Computed values

Ga4AlN2P3 [R3m], Ge substituting for Ga (site 3 of 4), 1 in 12 / r²SCAN / ΔE_sub 1.61 eV
In-Ga-Sn compound In12GaSn3 [P4/mmm], neutral vacant In site (Va_In) (site 5 of 5), 32-atom cell / r2SCAN+SOC / density of states within about 0.4 eV of the Fermi energy 0.478 states/eV per atom